Al4GaAs3Sb2 (space group R3m)
functional: MACE-MPA-0 (machine-learned potential)
shear modulus (Hill average): 27.64 GPa
Young's modulus (Hill average): 71.97 GPa
elastic constant C11: 103.1 GPa
elastic constant C12: 40.56 GPa
elastic constant C13: 35.84 GPa
elastic constant C33: 114.9 GPa

NiPt, (110)-oriented film, about 12 Å thick ({100} on the underlying cubic axes), with Fe for the outermost Pt
functional: GGA-PBEsol
density of states within about 0.2 eV of the Fermi level: 1.309 states/eV per atom
spin polarisation near the Fermi level: -63.08 %
largest spin moment on one atom: 3.167 μB

rhombohedral LaGaO3 (space group R-3c), (11-20) surface, 8.4 Å film
functional: revPBE+D3(BJ)
ionization energy: 6.0 eV

MgZn4S4Se(11-20) slab (space group R3m), 5.8 Å film
functional: GGA-PBEsol
electron affinity: 3.5 eV